DFT results

r²SCAN+rVV10 gives a C atom (bonded to H, 2 C and Ru; one of 8 alike) of intact adsorbed RuCp2 on bare (0001)-oriented β-Si$_{3}$N$_{4}$ surface (coverage 0.67 per nm²) (remark: the surface is metastable, as it has a lower form; partly dissociated, with a bond stretched by over 18%) a bond length C-H of 1.08 Å, a bond length C-C of 1.43 Å, a bond length C-Ru of 2.16 Å and a height above the adsorbate-free surface's top heavy atom of 2.9 Å.
r²SCAN+rVV10 gives a C atom (in a molecule with no bond to the surface; bonded to H, C and 2 Co) of intact adsorbed dicobalt hexacarbonyl tert-butylacetylene on non-crystalline SiO$_{2}$ carrying 4.1 OH per nm² of surface (coverage 0.69 per nm²) (remark: one small patch, and a learned potential made the glass; the surface is metastable, as it has a lower form) a bond length C-H of 1.08 Å, a bond length C-C of 1.35 Å, a bond length C-Co of 1.94 Å and a height above the adsorbate-free surface's top heavy atom of -0.1 Å.
r²SCAN+rVV10 gives a C atom (in C4H10Al; bonded to 3 H and C; one of 2 alike) of the adsorbed product of the step O-H* + AlEt3 → O-AlEt2* + C2H6 on hydroxylated (0001) surface of α-Al$_{2}$O$_{3}$ with a bridging OH density of 15.3 nm⁻² (coverage 0.73 per nm²) (remark: the product may have lower forms) a bond length C-H of 1.09 Å, a bond length C-C of 1.54 Å and a height above the adsorbate-free surface's top heavy atom of 3.2 Å.
r²SCAN+rVV10 predicts that a C atom (in C2H6Ga; bonded to 3 H and Ga) of the adsorbed product of the step GaMe3 → GaMe2* + Me* on clean Mo(110) (coverage 0.89 per nm²) (remark: the product may have lower forms) has a bond length C-H of 1.09 Å, a bond length C-Ga of 1.97 Å and a height above the adsorbate-free surface's top heavy atom of 3.7 Å.